La2MnAuC (P4/mmm, tetragonal) / r2SCAN meta-GGA / Au 5d PDOS per atom integrated over occupied states 9.6 / normalized first moment of the occupied Au 5d projected density of states about EF -4.71 eV / C 2p PDOS per atom integrated over occupied states 3.4 / normalized first moment of the occupied C 2p projected density of states about EF -2.46 eV
CaPd4Zn2Ga (R-3m) / r2SCAN meta-GGA / Pd 4d PDOS per atom integrated over occupied states 9.5 / normalized first moment of the occupied Pd 4d projected density of states about EF -3.22 eV / Zn 3d PDOS per atom integrated over occupied states 10 / normalized first moment of the occupied Zn 3d projected density of states about EF -7.34 eV / Ga 4s PDOS per atom integrated over occupied states 1.2 / normalized first moment of the occupied Ga 4s projected density of states about EF -7.21 eV
Ni7GaBi2As2 (I4/mmm, tetragonal) / r2SCAN meta-GGA / Ni 3d PDOS per atom integrated over occupied states 8.9 / normalized first moment of the occupied Ni 3d projected density of states about EF -1.97 eV / Ga 4s PDOS per atom integrated over occupied states 1.3 / normalized first moment of the occupied Ga 4s projected density of states about EF -7.57 eV / Ga 4p PDOS per atom integrated over occupied states 2.6 / normalized first moment of the occupied Ga 4p projected density of states about EF -4.04 eV
C11H14ClNO3S (P-1, triclinic) / r2SCAN+rVV10 / C 2p PDOS per atom integrated over occupied states 2.9 / occupied C 2p band center relative to the valence band maximum -4.20 eV / H 1s PDOS per atom integrated over occupied states 0.7 / occupied H 1s band center relative to the valence band maximum -5.17 eV / O 2p PDOS per atom integrated over occupied states 4.7 / occupied O 2p band center relative to the valence band maximum -3.11 eV
Bi2AsP (R3m, rhombohedral) / r2SCAN+rVV10 / As 4p PDOS per atom integrated over occupied states 3.5 / normalized first moment of the occupied As 4p projected density of states about EF -3.15 eV / P 3p PDOS per atom integrated over occupied states 3.6 / normalized first moment of the occupied P 3p projected density of states about EF -2.91 eV
HfTi2Ni3PdAs4 (Pm, monoclinic) / r2SCAN meta-GGA / Pd 4d PDOS per atom integrated over occupied states 9.1 / normalized first moment of the occupied Pd 4d projected density of states about EF -4.17 eV / As 4s PDOS per atom integrated over occupied states 1.6 / normalized first moment of the occupied As 4s projected density of states about EF -12.25 eV / As 4p PDOS per atom integrated over occupied states 3.8 / normalized first moment of the occupied As 4p projected density of states about EF -4.45 eV
LuTiO3Br (C2/m) / r2SCAN meta-GGA / Lu 5d PDOS per atom integrated over occupied states 1.2 / occupied Lu 5d band center relative to the valence band maximum -2.64 eV / Lu 4f PDOS per atom integrated over occupied states 14 / occupied Lu 4f band center relative to the valence band maximum -2.33 eV / Ti 3d PDOS per atom integrated over occupied states 1.9 / occupied Ti 3d band center relative to the valence band maximum -3.37 eV
Ru5RhGa6 (Immm, orthorhombic) / r2SCAN meta-GGA / Ru 4d PDOS per atom integrated over occupied states 7.5 / normalized first moment of the occupied Ru 4d projected density of states about EF -2.05 eV / Rh 4d PDOS per atom integrated over occupied states 8.4 / normalized first moment of the occupied Rh 4d projected density of states about EF -2.57 eV / Ga 4s PDOS per atom integrated over occupied states 0.9 / normalized first moment of the occupied Ga 4s projected density of states about EF -7.52 eV
KAu(IO3)4 (C2, monoclinic) / r2SCAN meta-GGA / K 3p PDOS per atom integrated over occupied states 6.0 / occupied K 3p band center relative to the valence band maximum -10.87 eV / Au 5d PDOS per atom integrated over occupied states 8.8 / occupied Au 5d band center relative to the valence band maximum -3.34 eV / I 5p PDOS per atom integrated over occupied states 2.3 / occupied I 5p band center relative to the valence band maximum -4.84 eV
CoPaF6 (R-3) / r2SCAN+U / Co 3d PDOS per atom integrated over occupied states 7.1 / occupied Co 3d band center relative to the valence band maximum -4.88 eV / Pa 6d PDOS per atom integrated over occupied states 1.1 / occupied Pa 6d band center relative to the valence band maximum -7.35 eV / Pa 5f PDOS per atom integrated over occupied states 1.7 / occupied Pa 5f band center relative to the valence band maximum -2.43 eV
C14H11O4Rb (C2/c, monoclinic) / r2SCAN+rVV10 / Rb 4p PDOS per atom integrated over occupied states 6.0 / occupied Rb 4p band center relative to the valence band maximum -8.67 eV / H 1s PDOS per atom integrated over occupied states 0.7 / occupied H 1s band center relative to the valence band maximum -5.39 eV / C 2p PDOS per atom integrated over occupied states 2.7 / occupied C 2p band center relative to the valence band maximum -4.23 eV
YGe (Cmcm, orthorhombic) / r2SCAN meta-GGA / Y 4d PDOS per atom integrated over occupied states 2.1 / normalized first moment of the occupied Y 4d projected density of states about EF -2.17 eV / Ge 4s PDOS per atom integrated over occupied states 1.3 / normalized first moment of the occupied Ge 4s projected density of states about EF -8.77 eV / Ge 4p PDOS per atom integrated over occupied states 2.9 / normalized first moment of the occupied Ge 4p projected density of states about EF -2.80 eV
SrCaAg2Cl6 (R3, rhombohedral) / r2SCAN+rVV10 / Ag 4d PDOS per atom integrated over occupied states 9.9 / occupied Ag 4d band center relative to the valence band maximum -1.85 eV / Cl 3p PDOS per atom integrated over occupied states 5.7 / occupied Cl 3p band center relative to the valence band maximum -2.87 eV
Sr3IrZn2 (Pnma, orthorhombic) / r2SCAN meta-GGA / Ir 5d PDOS per atom integrated over occupied states 8.8 / normalized first moment of the occupied Ir 5d projected density of states about EF -2.15 eV / Zn 3d PDOS per atom integrated over occupied states 10 / normalized first moment of the occupied Zn 3d projected density of states about EF -7.35 eV
Lu2Ti2O7 (P21, monoclinic) / r2SCAN meta-GGA / O 2p PDOS per atom integrated over occupied states 4.9 / occupied O 2p band center relative to the valence band maximum -2.18 eV
CaIr (P63/mmc, hexagonal) / r2SCAN meta-GGA / Ir 5d PDOS per atom integrated over occupied states 8.3 / normalized first moment of the occupied Ir 5d projected density of states about EF -2.50 eV
La5Ag2Au5 (C2/m, monoclinic) / r2SCAN meta-GGA / Au 5d PDOS per atom integrated over occupied states 9.6 / normalized first moment of the occupied Au 5d projected density of states about EF -4.88 eV
SrGaIrO5 (C2/c, monoclinic) / r2SCAN meta-GGA / O 2p PDOS per atom integrated over occupied states 5.0 / occupied O 2p band center relative to the valence band maximum -3.69 eV
Ac2ScInO6 (P21/c, monoclinic) / r2SCAN meta-GGA / Sc 3d PDOS per atom integrated over occupied states 1.2 / occupied Sc 3d band center relative to the valence band maximum -2.19 eV / In 5s PDOS per atom integrated over occupied states 0.5 / occupied In 5s band center relative to the valence band maximum -4.83 eV / In 5p PDOS per atom integrated over occupied states 0.7 / occupied In 5p band center relative to the valence band maximum -2.90 eV
ThSe4Br6 (P-1, triclinic) / r2SCAN+rVV10 / Th 6d PDOS per atom integrated over occupied states 2.1 / Th 5f PDOS per atom integrated over occupied states 0.6 / occupied Th 5f band center relative to the valence band maximum -0.98 eV / Se 4p PDOS per atom integrated over occupied states 3.8 / Br 4p PDOS per atom integrated over occupied states 5.3 / occupied Br 4p band center relative to the valence band maximum -1.35 eV
Sc8NiGa2 (C2/m) / r2SCAN meta-GGA / Sc 3d PDOS per atom integrated over occupied states 1.9 / normalized first moment of the occupied Sc 3d projected density of states about EF -1.29 eV / Ni 3d PDOS per atom integrated over occupied states 8.8 / normalized first moment of the occupied Ni 3d projected density of states about EF -2.43 eV / Ga 4s PDOS per atom integrated over occupied states 1.3 / normalized first moment of the occupied Ga 4s projected density of states about EF -6.56 eV
K3In3RuO8 (R-3m, rhombohedral) / r2SCAN meta-GGA / K 3p PDOS per atom integrated over occupied states 5.9 / occupied K 3p band center relative to the valence band maximum -13.82 eV / In 5s PDOS per atom integrated over occupied states 0.6 / occupied In 5s band center relative to the valence band maximum -6.04 eV / In 5p PDOS per atom integrated over occupied states 0.7 / occupied In 5p band center relative to the valence band maximum -4.50 eV
Na2Mn(SO4)2·4H2O (P21/c, monoclinic) / r2SCAN+U / O 2p PDOS per atom integrated over occupied states 5.0 / occupied O 2p band center relative to the valence band maximum -4.21 eV
FeRu3Ga2 (P4/mmm) / r2SCAN meta-GGA / Fe 3d PDOS per atom integrated over occupied states 6.4 / normalized first moment of the occupied Fe 3d projected density of states about EF -3.55 eV / Ru 4d PDOS per atom integrated over occupied states 7.5 / normalized first moment of the occupied Ru 4d projected density of states about EF -2.37 eV / Ga 4s PDOS per atom integrated over occupied states 1.0 / normalized first moment of the occupied Ga 4s projected density of states about EF -7.51 eV